Relaxed structures from a DFT study of an adlayer of acac on Al/Cu-terminated θ-CuAl2(101)

They can include metastable forms and reference structures, such as a clean host or a free molecule. Learned potentials proposed many of the starting structures, and made any amorphous part.

A slab (Al64C45Cu32H63O18), relaxed in rev-vdW-DF2 with the first 40 atoms held:
222
Lattice="14.366 0 0 -5.9777 13.0633 0 0 0 27.5" pbc="T T F"
Al 4.841 0.175 6
Al 9.481 1.808 6
Al -0.245 3.441 6
Al 4.395 5.074 6
Al 9.035 6.707 6
Al -0.691 8.339 6
Al 3.949 9.972 6
Al 8.589 11.605 6
Cu 0.677 1.055 6.348
Cu 5.317 2.688 6.348
Cu 9.958 4.321 6.348
Cu 0.232 5.954 6.348
Cu 4.872 7.587 6.348
Cu 9.512 9.22 6.348
Cu -0.214 10.852 6.348
Cu 4.426 12.485 6.348
Al 12.49 0.901 6.696
Al 2.764 2.534 6.696
Al 7.404 4.167 6.696
Al -2.322 5.8 6.696
Al 2.318 7.433 6.696
Al 6.958 9.066 6.696
Al -2.768 10.699 6.696
Al 1.872 12.332 6.696
Al 7.045 1.556 7.896
Al 11.685 3.189 7.896
Al 1.959 4.822 7.896
Al 6.599 6.455 7.896
Al -3.127 8.088 7.896
Al 1.513 9.721 7.896
Al 6.153 11.353 7.896
Al -3.573 12.986 7.896
Cu 4.492 1.402 8.244
Cu 9.132 3.035 8.244
Cu -0.594 4.668 8.244
Cu 4.046 6.301 8.244
Cu 8.686 7.934 8.244
Cu -1.04 9.567 8.244
Cu 3.6 11.2 8.244
Cu 8.24 12.833 8.244
Al 4.564 8.852 8.545
Al 9.055 10.453 8.504
Al 10.082 0.694 8.6
Al 0.279 2.296 8.551
Al 4.905 3.902 8.588
Al 9.561 5.525 8.553
Al -0.123 7.207 8.555
Al -0.536 12.102 8.592
Al -2.804 10.642 9.524
Al 7.306 4.152 9.732
Al -2.377 5.793 9.671
Al 2.363 7.47 9.746
Al 1.899 12.382 9.716
Al 2.732 2.461 9.781
Al 12.472 0.854 9.894
Al 6.953 8.968 9.967
Cu 7.836 6.556 10.13
Cu 3.741 0.049 10.226
Cu 8.331 1.841 10.204
Cu -1.525 3.499 10.25
Cu 3.219 5.04 10.204
Cu -1.973 8.252 10.198
Cu 2.734 10.008 10.164
Cu 7.47 11.566 10.306
Al 5.747 1.584 10.401
Al 0.521 5.155 10.419
Al 5.332 6.467 10.378
Al 0.154 9.481 10.375
Al 4.828 11.494 10.509
Al 9.925 7.672 10.624
Al -4.61 12.747 10.554
Al 10.311 3.42 10.713
Al 9.316 10.189 11.242
Al 0.327 2.36 11.362
Al 4.503 8.848 11.447
Al 10.057 0.743 11.653
Al 4.919 3.813 11.697
Cu 7.39 0.44 11.878
Cu 2.089 3.867 11.904
Cu 1.831 8.692 11.945
Cu -2.787 11.263 11.865
Cu 12.249 2.015 12.05
Cu 6.83 5.375 12.023
Cu -2.675 6.66 12.001
Cu 6.487 10.25 12.111
Al 2.205 6.25 12.226
Al 1.288 11.131 12.162
O 0.801 0.721 12.301
Al 7.846 3.169 12.327
Al 9.401 5.527 12.415
Al -0.372 7.493 12.354
Al 3.788 0.782 12.543
Al 7.526 12.788 12.516
Al -1.287 4.779 12.648
Al -3.053 8.981 12.729
H 5.046 11.954 13.047
O 4.205 2.607 13.053
O 4.347 7.955 13.085
C 1.93 1.151 13.269
H 10.81 3.483 13.336
O 9.574 0.784 13.458
H 6.441 1.172 13.539
C 1.83 2.629 13.475
Al 5.735 6.803 13.535
H 8.92 10.275 13.545
C 2.951 8.197 13.552
Al -1.021 11.167 13.571
C 3.095 3.249 13.661
O 12.455 1.85 14.02
C 2.446 6.866 14.149
C 4.823 12.01 14.123
O -1.424 12.965 14.131
H 1.047 2.996 14.157
O 7.707 3.117 14.193
O 0.157 7.565 14.22
O 6.099 10.081 14.158
H 3.34 10.209 14.235
O 9.463 5.317 14.301
O 7.736 12.334 14.277
C 10.835 3.44 14.435
O -0.699 4.636 14.387
C 3.963 13.05 14.433
O -3.667 8.816 14.475
C 6.215 1.408 14.596
C 2.961 9.256 14.615
C 9.047 10.442 14.618
C 1.764 0.575 14.653
H -2.765 6.271 14.667
H -4.013 12.56 14.686
H 4.299 4.66 14.8
C 1.197 7.13 14.825
C 5.41 10.932 14.818
C 11.729 2.451 14.891
C 3.434 3.992 14.899
H 3.179 6.477 14.867
H 1.929 9.428 14.94
C 6.896 2.55 15.032
C 10.041 4.41 15.04
C 5.198 0.645 15.095
H 0.798 0.842 15.094
C 8.351 11.546 15.102
C -4.382 9.605 15.22
O -1.014 10.413 15.21
H 2.511 1.071 15.281
H 2.569 4.541 15.276
O 5.52 6.746 15.31
H 8.187 6.938 15.38
H -1.522 7.217 15.438
H 1.184 11.583 15.39
C -1.142 5.114 15.54
C -2.091 6.282 15.531
H 7.47 8.552 15.525
H 3.555 8.925 15.489
H 8.222 0.21 15.636
C 9.309 0.317 15.746
H 3.681 3.251 15.682
H 9.485 1.378 15.968
C 7.614 7.597 16.058
H 11.75 0.92 16.349
C 11.977 1.994 16.3
H 7.001 4.257 16.316
C 1.206 7.054 16.313
C -0.287 10.346 16.314
C 5.27 10.73 16.305
O 0.821 2.905 16.375
C 6.674 3.211 16.356
C 6.28 6.99 16.357
C 0.94 11.199 16.39
C 4.688 0.553 16.493
H 13.049 2.106 16.502
C 9.81 4.501 16.523
H -2.67 6.335 16.461
C 8.325 11.966 16.546
H 5.614 3.188 16.641
H 5.788 9.814 16.618
H 4.213 10.644 16.595
H 3.676 12.762 16.58
H 3.874 1.276 16.681
H 1.735 6.154 16.653
H 1.822 7.896 16.678
C -4.082 9.547 16.686
H -1.701 12.614 16.684
H 7.72 12.872 16.654
C -0.702 4.691 16.782
H 9.213 5.389 16.761
H 0.212 7.134 16.751
H 1.784 10.638 16.813
H 9.275 3.611 16.883
H -3.664 8.56 16.919
H -3.313 10.299 16.933
H 5.681 11.59 16.852
H -5.021 12.194 16.892
H 8.198 7.767 16.971
H 11.394 2.519 17.062
C 0.335 3.757 17.14
H 10.762 4.547 17.069
H 0.788 12.038 17.084
H 5.482 0.763 17.22
H 7.237 2.697 17.155
H -1.551 8.9 17.173
H 7.927 11.173 17.194
C -0.672 9.518 17.341
H 9.406 9.732 17.312
O 3.833 5.591 17.379
H -1.112 5.266 17.617
C 5.891 6.756 17.658
C 4.65 6.164 18.114
H 6.591 7.084 18.428
H 1.832 4.431 18.498
C 0.887 3.862 18.553
C 0.057 9.319 18.577
H 1.126 2.858 18.93
O 1.087 9.927 18.906
H 0.21 4.376 19.249
H 0.021 7.277 19.245
H -1.566 8.073 19.382
C -0.482 8.227 19.494
C 4.346 6.293 19.6
H 3.721 7.19 19.749
H 3.769 5.424 19.939
H 5.249 6.409 20.215
H -0.242 8.468 20.537

A slab (Al64C45Cu32H63O18), relaxed in rev-vdW-DF2 with the first 40 atoms held:
222
Lattice="14.366 0 0 -5.9777 13.0633 0 0 0 27.5" pbc="T T F"
Al 4.841 0.175 6
Al 9.481 1.808 6
Al -0.245 3.441 6
Al 4.395 5.074 6
Al 9.035 6.707 6
Al -0.691 8.339 6
Al 3.949 9.972 6
Al 8.589 11.605 6
Cu 0.677 1.055 6.348
Cu 5.317 2.688 6.348
Cu 9.958 4.321 6.348
Cu 0.232 5.954 6.348
Cu 4.872 7.587 6.348
Cu 9.512 9.22 6.348
Cu -0.214 10.852 6.348
Cu 4.426 12.485 6.348
Al 12.49 0.901 6.696
Al 2.764 2.534 6.696
Al 7.404 4.167 6.696
Al -2.322 5.8 6.696
Al 2.318 7.433 6.696
Al 6.958 9.066 6.696
Al -2.768 10.699 6.696
Al 1.872 12.332 6.696
Al 7.045 1.556 7.896
Al 11.685 3.189 7.896
Al 1.959 4.822 7.896
Al 6.599 6.455 7.896
Al -3.127 8.088 7.896
Al 1.513 9.721 7.896
Al 6.153 11.353 7.896
Al -3.573 12.986 7.896
Cu 4.492 1.402 8.244
Cu 9.132 3.035 8.244
Cu -0.594 4.668 8.244
Cu 4.046 6.301 8.244
Cu 8.686 7.934 8.244
Cu -1.04 9.567 8.244
Cu 3.6 11.2 8.244
Cu 8.24 12.833 8.244
Al 9.035 10.447 8.504
Al -0.548 12.127 8.526
Al 10.046 0.688 8.599
Al 0.268 2.29 8.557
Al 4.916 3.895 8.579
Al 9.576 5.521 8.556
Al -0.115 7.226 8.569
Al 4.561 8.847 8.551
Al -2.813 10.638 9.506
Al 7.316 4.141 9.701
Al -2.371 5.798 9.687
Al 2.376 7.456 9.747
Al 2.722 2.462 9.774
Al 12.443 0.832 9.894
Al 1.877 12.399 9.877
Al 6.951 8.952 9.969
Cu 7.862 6.557 10.127
Cu 3.633 0.09 10.154
Cu 8.294 1.784 10.212
Cu 3.243 5 10.204
Cu -1.938 8.258 10.178
Cu 2.748 9.987 10.159
Cu -1.545 3.489 10.263
Cu 7.466 11.544 10.302
Al 5.829 1.484 10.419
Al 0.522 5.153 10.428
Al 5.348 6.427 10.362
Al 0.124 9.641 10.489
Al 4.818 11.466 10.512
Al 9.957 7.687 10.623
Al -4.66 12.739 10.559
Al 10.297 3.364 10.692
Cu -0.404 12.056 11.104
Al 9.332 10.184 11.262
Al 0.295 2.344 11.379
Al 4.515 8.806 11.457
Al 9.96 0.697 11.644
Al 4.962 3.723 11.655
Cu -2.768 11.212 11.844
Cu 2.085 3.833 11.897
Cu 12.206 1.964 12.047
Cu 6.848 5.347 11.984
Cu -2.644 6.698 12.009
Cu 1.88 8.648 11.95
Cu 6.478 10.246 12.112
Al 7.927 3.183 12.222
Al 2.245 6.214 12.212
O 0.803 0.68 12.284
Al 1.561 11.101 12.275
Al 9.43 5.542 12.388
Al -0.336 7.534 12.376
Al 3.822 0.74 12.502
Al 7.501 12.771 12.515
Al -1.303 4.782 12.628
Al -3.036 8.979 12.817
O 4.227 2.552 13.035
H 5.002 11.922 13.03
O 4.41 7.87 13.081
C 1.954 1.089 13.229
H 10.766 3.484 13.327
O 9.447 0.698 13.425
H 6.57 1.018 13.388
C 1.852 2.566 13.45
Al 5.774 6.707 13.545
Al -0.898 11.098 13.467
C 3.112 3.188 13.641
C 3.015 8.105 13.551
H 8.885 10.258 13.583
O 12.363 1.812 14.023
H 1.068 2.918 14.14
O 7.751 3.059 14.053
C 2.503 6.776 14.144
C 4.786 11.989 14.106
O -1.381 12.883 14.062
O 0.219 7.485 14.233
O 6.093 10.082 14.155
O 9.441 5.34 14.281
H 3.399 10.109 14.256
O 7.72 12.345 14.28
C 6.329 1.282 14.426
C 10.782 3.444 14.426
O -0.722 4.589 14.359
C 3.892 13.002 14.406
O -3.698 8.821 14.548
C 1.818 0.5 14.612
C 3.035 9.147 14.629
H -3.98 12.481 14.627
H -2.774 6.246 14.675
C 9.006 10.441 14.655
H 4.311 4.578 14.811
C 1.259 7.037 14.827
C 5.395 10.93 14.81
C 6.97 2.443 14.88
C 11.653 2.438 14.888
C 3.443 3.914 14.891
H 3.237 6.373 14.851
C 5.302 0.56 14.974
C 10.006 4.43 15.026
H 2.008 9.313 14.973
H 0.873 0.784 15.083
O -0.919 10.336 15.097
C 8.322 11.562 15.119
H 2.595 0.971 15.223
H 2.575 4.462 15.265
O 5.552 6.631 15.318
C 9.94 9.614 15.276
H 8.198 6.985 15.395
H -1.487 7.172 15.399
H 1.293 11.432 15.445
C -1.149 5.068 15.518
C -2.075 6.253 15.52
H 7.387 8.552 15.549
H 3.647 8.804 15.486
H 8.186 0.115 15.671
C 9.27 0.276 15.734
H 3.675 3.164 15.668
H 9.409 1.35 15.92
C 7.587 7.604 16.076
C 6.73 3.089 16.208
H 7.067 4.131 16.181
C -0.267 10.226 16.243
C 11.889 1.988 16.302
O 0.77 2.813 16.321
C 1.27 6.942 16.316
C 5.256 10.733 16.299
C 4.825 0.513 16.386
H 11.673 0.912 16.353
C 6.292 6.915 16.37
C 0.973 11.043 16.422
H 12.959 2.109 16.512
H 5.665 3.079 16.473
C 9.782 4.538 16.51
H -2.626 6.332 16.465
H 4.028 1.254 16.577
H 1.8 6.038 16.645
H 5.792 9.83 16.616
H 4.2 10.627 16.584
C 8.302 12.015 16.554
H -1.584 12.586 16.596
H 3.697 12.761 16.569
H 7.713 12.934 16.638
H 9.185 5.428 16.741
H 1.885 7.782 16.691
C -4.145 9.572 16.746
C -0.708 4.63 16.755
H 0.277 7.015 16.755
H 5.65 11.603 16.841
H 9.252 3.653 16.888
H 1.769 10.452 16.895
H -5.041 12.232 16.897
H 7.27 2.561 17.014
H 10.738 4.593 17.049
H 8.158 7.804 16.991
H -3.761 8.576 17.002
H -1.622 8.794 16.971
H -3.354 10.301 16.993
H 5.636 0.714 17.096
H 11.297 2.513 17.056
C 0.312 3.672 17.096
H 0.793 11.875 17.118
C -0.744 9.385 17.221
H 7.888 11.245 17.219
O 3.902 5.409 17.382
H 9.343 9.794 17.359
H -1.102 5.206 17.596
C 5.917 6.648 17.668
C 4.708 5.991 18.123
H 1.842 4.287 18.448
H 6.601 7.003 18.441
C 0.877 3.752 18.505
C -0.123 9.156 18.509
H 1.084 2.738 18.876
O 0.889 9.738 18.929
H -1.819 7.898 19.132
H 0.223 4.285 19.209
H -0.214 7.127 19.21
C -0.76 8.072 19.372
C 4.424 6.063 19.617
H 3.779 6.937 19.806
H 3.874 5.167 19.934
H 5.333 6.181 20.222
H -0.651 8.337 20.432
